Simulation summary

## amorphous InGaZnO4 of low density (5.53 g/cm³), interstitial H (charge 0; as H on metal; nearest metals Zn at 1.8 Å, Zn at 1.8 Å, Zn at 3.4 Å, Zn at 3.4 Å and Ga at 3.5 Å)
LAK on r2SCAN geometries results
remark: not checked against measurements; a learned potential made the glass; this form is never the stable one in HSE06
standard deviation of the full EPR spectrum due to In, Ga and H hyperfine splittings: 16.5 mT
overall ESR hyperfine broadening from In, Ga and H nuclei (standard deviation σ, single dominant nucleus excluded): 4.2 mT
normalized participation ratio of the spin density (~170-atom cell): 0.042